DFT results

OH-terminated α-cristobalite SiO<sub>2</sub>(101) with 4.9 single Si-OH groups per nm², band of the Si-O stretch of OH bonded to Si (the lower in wavenumber of 2 such; 3 modes per cell) at the reacting site after the step Ge-O-H* + HfCl4 → Ge-O-HfCl3* + HCl (earlier: GeCl4 binds at O-H and loses Cl as HCl, then H2O replaces the grafted group's Cl with OH, releasing HCl (three times)), computational cell 1.6 nm² in area | rev-vdW-DF2 (remark: such values missed their lab check in r2SCAN+rVV10; the product may have lower forms) | intensity-weighted centroid of the harmonic frequencies 887 cm-1